First-principles data

When Mg7PtGe2 in P3m1 is calculated with r2SCAN, the E_f is -0.39 eV per atom.